Au 5-mer on Si(111) with a complete CH3 termination of one CH3 on every top Si atom, lowest form found, unreacted with the surface
functional: r2SCAN+rVV10
remark: this method missed its lab check; may include a change of the surface itself; an atom lies within the surface; includes the cost of raising sunken adatoms to the surface; the intact adatom is only metastable; a larger cell may hold a lower, longer shape; rests on an intact structure that is metastable against reacting with the surface
per-atom dissociation energy of the supported cluster into isolated adatoms: 1.43 eV
binding energy of one atom to the rest of the adsorbed cluster, relative to an isolated adatom (positive if bound): 1.78 eV

Pd_2 on low-temperature (α) cristobalite SiO2(101), 4.9 F·nm⁻², lowest form found, unreacted with the surface
functional: DFT-PBEsol
remark: the same calculation in r2SCAN+rVV10 missed its lab check; an atom lies within the surface
per-atom dissociation energy of the supported cluster into isolated adatoms: 0.33 eV
binding energy of one atom to the rest of the adsorbed cluster, relative to an isolated adatom (positive if bound): 0.67 eV

Re_4 cluster on the bare (0001) surface of θ-TaN with Ta as the outermost layer, lowest form found, unreacted with the surface
functional: r2SCAN+rVV10
remark: this method missed its lab check; the program warned about an electronic state; the slab's magnetism may be an artefact
per-atom dissociation energy of the supported cluster into isolated adatoms: 0.18 eV
binding energy of one atom to the rest of the adsorbed cluster, relative to an isolated adatom (positive if bound): 0.54 eV
E_form per atom (vs. bulk metal): 0.84 eV
E_b = (E_slab + n E_atom − E_cluster/slab)/n: 7.12 eV
reaction energy for dissociation into adsorbed fragments of 2 and 2 atoms: 0.88 eV

supported Al_3 cluster on Mo(110) with a half-monolayer (2×1) adlayer of O in 3-fold hollows, lowest form found, including any reaction with the surface
functional: DFT-PBEsol
remark: the same calculation in r2SCAN+rVV10 missed its lab check; it reacts with the surface, and a lower structure may well be missing
per-atom dissociation energy of the supported cluster into isolated adatoms: 0.61 eV
E_form per atom (vs. bulk metal): -0.27 eV
E_b = (E_slab + n E_atom − E_cluster/slab)/n: 4.08 eV